Calculated properties

PBEsol gives MnHfGe in P-62m, no. 189 a density of states within about 0.4 eV of the Fermi level of 0.842 states/eV per atom and a highest zone-centre vibration of the computed cell of 294.1 cm⁻¹.
HSE06 gives In3GaPAs3 in Pmm2, no. 25 a volume of 26.3 Å³ per atom.
HSE06 gives Zn2Rb2OSe2 in C2/m, no. 12 (under uniaxial strain of +2% in the [100] direction) a calculated band gap of 2.93 eV.
BEEF-vdW gives Bi4Ga3InS4 in P1, no. 1 an energy of formation of -0.39 eV per atom.
BLYP predicts that Sn4Ni2Pd in R-3m, no. 166 has a density of states within about 0.2 eV of the Fermi level of 0.363 states/eV per atom.
LAK gives alpha′-InAg3 (under uniaxial strain of -1% in the [111] direction) (remark: doubtful: the k-mesh, or the interpolation on it, may be too coarse) an energy relative to the unstrained cell of 0.095 meV/atom and a uniaxial stress, positive in tension of -0.305 GPa.
SCAN0 gives AlIn3P2Sb2 in Pmm2, no. 25 (using the In3AlAs2Sb2 cell parameters) a calculated band gap of 1.29 eV.
HSE06 gives Pt4Os in I4/m, no. 87 a bulk modulus of 315 GPa.